compound	space group	system	functional	remark	result
Ti2PdSiGe	Pmc21, orthorhombic	-	r2SCAN	-	bulk modulus 158 GPa
Sr3Mg3In8	Immm	Y substituting for Sr (17-fold site), 16.7% Y	r2SCAN	-	cell length a 4.838 Å; lattice parameter b 10.83 Å; cell length c 14.39 Å; mean dopant–neighbour distance over the 17 closest atoms 3.640 Å; relative change in mean atomic volume -1.793 %
Ta4NbMo2C7	Cm, monoclinic	-	r2SCAN	-	near-Fermi-level density of states (DOS, window half-width ≈ 0.4 eV) 0.384 states/eV per atom
Sc3Pd2Ge4	C2/m, monoclinic	neutral interstitial H (H_i), 27-site supercell	r2SCAN	-	near-Fermi-level density of states (DOS, window half-width ≈ 0.4 eV) 0.337 states/eV per atom
beta-SrCN2	R-3m	-	TASK	-	calculated band gap Eg 5.9 eV
(1 0 0) LaRhNiSi2 surface	P4/nmm, tetragonal	t_film = 6.1 Å	vdW-DF-cx	-	near-Fermi-level density of states (DOS, window half-width ≈ 0.2 eV) 0.953 states/eV per atom
(1 1 0) Ba3Mg4La surface	P4/mmm, tetragonal	t_film = 8.8 Å	HSE06	doubtful: it includes the strain energy of another functional's geometry	E_surf 0.5 J/m^2
VRh5	Amm2, orthorhombic	-	r2SCAN	-	cell length a 4.287 Å; lattice parameter b 8.104 Å; cell length c 4.678 Å; theoretical density 11.55 g/cm^3; average distance from each atom to its closest neighbor 2.649 Å; mean V–neighbor distance (12 nearest neighbors) 2.675 Å